Simulation summary

1. Hf(NEtMe)4 adsorbed on amorphous SiO2 with 4.1 Si-CH3 per nm², coverage 0.69 per nm², intact: HSE06-D3//r²SCAN+rVV10 (remark: not checked against measurements; one small patch, and a learned potential made the glass) E_ads (negative for stable adsorption) -1.07 eV